Within PBEsol, Li₆MgF₈ [Fm3̄m] (biaxially strained by +2% in the (110) plane, cell otherwise fixed) (remark: doubtful) is found to have a reciprocal of the direction-averaged inverse hole effective mass of 3.268 mₑ.

Pb3Se2Te [Immm] was studied in LDA, where its reciprocal of the direction-averaged inverse hole effective mass equals 0.120 mₑ.

Within PBEsol, ZrTiO₄ [C2/m] (ε_biax = -1.5% in the (001) plane) (remark: doubtful) is found to have a reciprocal of the direction-averaged inverse hole effective mass of 2.045 mₑ.

ZrSi₃O₈ [P4̄m2] was studied in r2SCAN (remark: doubtful), where its reciprocal of the direction-averaged inverse hole effective mass equals 1.895 mₑ.

Within PBE, W₃MoS₇Se [P3m1] (-1% axial strain in the [11̄00] direction) is found to have a reciprocal of the direction-averaged inverse hole effective mass of 0.862 mₑ.

Within PBEsol, Ga₃AlN₄ [P3m1] is found to have a reciprocal of the direction-averaged inverse hole effective mass of 0.530 mₑ.

Ga2H3P3O9 [P63/m] was studied in PBEsol (remark: doubtful), where its reciprocal of the direction-averaged inverse hole effective mass equals 6.258 mₑ.

Within WC, Cu₂PbGeS₄ [I4̄] (ε_biax = +2.4% in the (001) plane) is found to have a reciprocal of the direction-averaged inverse hole effective mass of 0.790 mₑ.

alpha-PbO2-type SnO2 [Pbcn] was studied in PBE (remark: doubtful), where its reciprocal of the direction-averaged inverse hole effective mass equals 2.268 mₑ.

Within GFN1-xTB (tight binding), Mo₂SeS₃ [P3m1] (remark: doubtful: it relaxed to a cell whose proportions differ from the given one's by over 8%) is found to have a reciprocal of the direction-averaged inverse hole effective mass of 1.216 mₑ.

Within rSCAN, Li₂TaNbO₆ [R3̄] (-1.2% axial strain in the [0001] direction) (remark: doubtful) is found to have a reciprocal of the direction-averaged inverse hole effective mass of 1.695 mₑ.

Ba₂H₃NO₆ [P6̄2m] was studied in PBE+D3(BJ) (remark: doubtful), where its reciprocal of the direction-averaged inverse hole effective mass equals 1.455 mₑ.

Ta₃NbO₁₀ [Pm] (biaxially strained by +3.6% in the (001) plane, cell otherwise fixed) was studied in LDA (remark: doubtful), where its reciprocal of the direction-averaged inverse hole effective mass equals 5.262 mₑ.

Within PBE, GeSi₅ [P3m1] (ε_biax = +2% in the (0001) plane) is found to have a reciprocal of the direction-averaged inverse hole effective mass of 0.203 mₑ, an energy difference ΔE with respect to the unstrained lattice of 10.58 meV atom⁻¹ and a mean in-plane stress σ∥ (positive = tensile) of 3.908 GPa.

LiScF4 [R-3m] was studied in PBE (remark: doubtful), where its reciprocal of the direction-averaged inverse hole effective mass equals 2.550 mₑ.

Within PBE+D3, Mg₃N₂O₈ [P2₁/c] (remark: doubtful) is found to have a reciprocal of the direction-averaged inverse hole effective mass of 7.118 mₑ.

Within PBE+D3(BJ), In₅AlP₆ [P3m1] is found to have a reciprocal of the direction-averaged inverse hole effective mass of 0.181 mₑ.

ScPb₂BiO₆ [Fm3̄m] was studied in LDA (remark: doubtful), where its reciprocal of the direction-averaged inverse hole effective mass equals 1.941 mₑ.

Ga₃PAsSb [Cm] was studied in PBE+D3(BJ), where its reciprocal of the direction-averaged inverse hole effective mass equals 0.099 mₑ.

Within LDA, Al₂PAs [R3m] is found to have a reciprocal of the direction-averaged inverse hole effective mass of 0.272 mₑ.

Within r2SCAN, GeSe₂ [Fdd2] (remark: doubtful) is found to have a reciprocal of the direction-averaged inverse hole effective mass of 1.789 mₑ.

SnPbBr₄ [P2/m] (sheared by +5.4% between the [010] and [001] axes) was studied in rev-vdW-DF2 (remark: doubtful), where its reciprocal of the direction-averaged inverse hole effective mass equals 0.930 mₑ.

Pd₃Nb₂Se₈ [Pbam] (at 1.5 gigapascals) was studied in PBEsol (remark: doubtful), where its reciprocal of the direction-averaged inverse hole effective mass equals 0.629 mₑ.

GaAl₂N₃ [Cm] (biaxially strained by +3.6% in the (001) plane, cell otherwise fixed) was studied in PBE, where its reciprocal of the direction-averaged inverse hole effective mass equals 0.598 mₑ, its energy difference ΔE with respect to the unstrained lattice equals 36.72 meV atom⁻¹ and its mean in-plane stress σ∥ (positive = tensile) equals 13.77 GPa.